First-principles data

1. AlBNSb in R3m, neutral Sb vacancy, 28-atom cell, from the pure elements: SevenNet-l3i5 (machine-learned potential) defect formation energy -0.2 eV
2. graphite (C) in P63/mmc, neutral F interstitial, 48-atom cell, from the pure elements: DFT-PBE (remark: doubtful: it includes the strain energy of another functional's geometry) defect formation energy 0.9 eV
3. Ti5CP4 in #12, neutral P vacancy (site 1 of 2), relative to the pure elements, supercell of 30 atoms: MACE-MPA-0 (machine-learned potential) defect formation energy 1.8 eV
4. silicon-XII, neutral Si self-interstitial, relative to the pure elements, supercell of 32 atoms: SCC-DFTB (tight binding) defect formation energy 4.1 eV
5. ferroelectric LiNbO3 in R3c, neutral Nb-on-Li antisite, 40-atom cell, from the pure elements: DFT-PBEsol defect formation energy 2.3 eV
6. rock-salt calcium telluride in #225, neutral Cu at an interstitial site, 32-atom supercell, Te-rich conditions: PW91 defect formation energy 2.0 eV
7. HfZr2CN2 in #156, neutral Zr vacancy (next to 3 C and 3 N), relative to the pure elements, supercell of 24 atoms: DFT-PBEsol defect formation energy 5.5 eV
8. In3GaSe4 in #156, neutral Se vacancy (site 3 of 4), relative to the pure elements, supercell of 32 atoms: PBE+D3(BJ) defect formation energy 2.2 eV
9. HfSnS2Se2 in P3m1, neutral Sn vacancy, 24-atom cell, from the pure elements: DFT-PBE (remark: doubtful: it includes the strain energy of another functional's geometry) defect formation energy 2.5 eV
10. Hf2ZrSe6 in C2/m, neutral Hf vacancy, 27-atom cell, from the pure elements: MACE-MPA-0+D3(BJ) (machine-learned potential) (remark: doubtful: the cell, or its vacuum, may be too small for this result) defect formation energy 6.6 eV
11. TiN (titanium mononitride) in #194, neutral Ti vacancy, 48-atom supercell, N-rich conditions: DFT-r2SCAN (remark: doubtful: it includes the strain energy of another functional's geometry) defect formation energy 0.5 eV
12. TaSiC2 in #156, neutral H at an interstitial site, relative to the pure elements, supercell of 32 atoms: DFT-PBE defect formation energy -0.1 eV